Calculated properties

Calculations on an O atom (neighbours Ga at 1.84 Å (which has 4 O), Zn at 1.86 Å (4 O), In at 2.21 Å (6 O); 2.34 Å from the defect) at an O vacancy holding one H (charge +1; as H on metal; the missing O was bonded to 1 In and 2 Ga; nearest metals Ga at 1.9 Å, Ga at 2.1 Å, In at 2.3 Å, Zn at 2.8 Å and Zn at 3.1 Å) in InGaZnO4 in the amorphous state with r²SCAN (remark: not checked against measurements; a learned potential made the glass; includes a lasting rearrangement of the glass; without the cell's charged background, about 0.2 eV higher per unit of positive charge; with the core hole its sign may differ) yield an initial-state oxygen 1s core-electron binding energy minus its mean value in the film without defects of -0.07 eV and an O 1s binding energy shift in the initial-state approximation, relative to the same atom without the defect of 0.66 eV.
Calculations on an O atom (bonded to 1 Ga and 3 Zn; 3.63 Å from the defect) at an O vacancy holding two H (charge 0; as two H on metals; the missing O was bonded to 2 Ga and 1 Zn; nearest metals Zn at 1.9 Å, Ga at 1.9 Å, Ga at 2.1 Å, Ga at 3.0 Å and Ga at 3.1 Å) in amorphous In-Ga-Zn oxide (In:Ga:Zn = 1:1:4) with r²SCAN (remark: not checked against measurements; a learned potential made the glass; includes a lasting rearrangement of the glass; with the core hole its sign may differ) yield an initial-state oxygen 1s core-electron binding energy minus its mean value in the film without defects of 0.45 eV and an O 1s binding energy shift in the initial-state approximation, relative to the same atom without the defect of -0.18 eV.
Calculations on an O atom (bonded to 2 In and 1 Zn; 1.71 Å from the defect) at interstitial H (charge +1; as a hydroxyl; nearest metals Zn at 2.4 Å, In at 2.6 Å, Ga at 2.6 Å, In at 2.8 Å and In at 3.1 Å) in amorphous mixed oxide of indium, gallium and zinc in the atomic proportions 5:1:3 with r²SCAN (remark: not checked against measurements; a learned potential made the glass; without the cell's charged background, about 0.2 eV higher per unit of positive charge; with the core hole its sign may differ) yield an initial-state oxygen 1s core-electron binding energy minus its mean value in the film without defects of 0.05 eV and an O 1s binding energy shift in the initial-state approximation, relative to the same atom without the defect of 0.11 eV.
Calculations on an O atom (bonded to 2 Ga and 1 Zn; 3.12 Å from the defect) at an O vacancy (charge 0; the missing O was bonded to 1 In, 1 Ga and 1 Zn; nearest metals Ga at 1.4 Å, In at 1.8 Å, Zn at 2.4 Å, Zn at 3.2 Å and Zn at 3.3 Å) in amorphous mixed oxide of indium, gallium and zinc in the atomic proportions 1:1:2 with r²SCAN (remark: not checked against measurements; a learned potential made the glass; with the core hole its sign may differ) yield an initial-state oxygen 1s core-electron binding energy minus its mean value in the film without defects of -0.04 eV and an O 1s binding energy shift in the initial-state approximation, relative to the same atom without the defect of -0.21 eV.
With r²SCAN, we obtain for an O atom (bonded to 3 In and 1 Zn; 3.32 Å from the defect) at an O vacancy holding one H (charge +1; as H on metal; the missing O was bonded to 1 Ga and 2 Zn; nearest metals Ga at 1.9 Å, Zn at 2.0 Å, Zn at 2.8 Å, Zn at 3.0 Å and Zn at 3.3 Å) in amorphous mixed oxide of indium, gallium and zinc in the atomic proportions 2:1:1 (remark: not checked against measurements; a learned potential made the glass; without the cell's charged background, about 0.2 eV higher per unit of positive charge; with the core hole its sign may differ) an initial-state oxygen 1s core-electron binding energy minus its mean value in the film without defects of -0.07 eV and an O 1s binding energy shift in the initial-state approximation, relative to the same atom without the defect of 0.18 eV.
With r²SCAN, we obtain for an O atom (bonded to 1 In and 3 Zn; 3.87 Å from the defect) at interstitial H (charge +1; as a hydroxyl; nearest metals Zn at 2.4 Å, Zn at 2.5 Å, Zn at 2.5 Å, Zn at 2.6 Å and Zn at 2.7 Å) in a-InZnO (In:Zn = 1:5) (remark: not checked against measurements; a learned potential made the glass; includes a lasting rearrangement of the glass; without the cell's charged background, about 0.2 eV higher per unit of positive charge; with the core hole its sign may differ) an initial-state oxygen 1s core-electron binding energy minus its mean value in the film without defects of 0.24 eV and an O 1s binding energy shift in the initial-state approximation, relative to the same atom without the defect of 0.07 eV.
With r²SCAN, we obtain for an O atom (bonded to 4 In; 3.79 Å from the defect) (the higher in shift of 2 such) at an O vacancy holding two H (charge 0; as two H on metals; the missing O was bonded to 4 In; nearest metals In at 2.0 Å, In at 2.2 Å, In at 2.3 Å, In at 2.6 Å and In at 3.7 Å) in amorphous In2O3 (remark: not checked against measurements; a learned potential made the glass; with the core hole its sign may differ) an initial-state oxygen 1s core-electron binding energy minus its mean value in the film without defects of 0.32 eV and an O 1s binding energy shift in the initial-state approximation, relative to the same atom without the defect of -0.20 eV.
With r²SCAN, we obtain for an O atom (bonded to 2 In and 2 Zn; 3.92 Å from the defect) at interstitial H (charge +1; as a hydroxyl; nearest metals Ga at 2.4 Å, In at 2.4 Å, In at 2.7 Å, Zn at 2.8 Å and Zn at 3.0 Å) in amorphous mixed oxide of indium, gallium and zinc in the atomic proportions 2:1:2 (remark: not checked against measurements; a learned potential made the glass; without the cell's charged background, about 0.2 eV higher per unit of positive charge; with the core hole its sign may differ) an initial-state oxygen 1s core-electron binding energy minus its mean value in the film without defects of 0.51 eV and an O 1s binding energy shift in the initial-state approximation, relative to the same atom without the defect of 0.16 eV.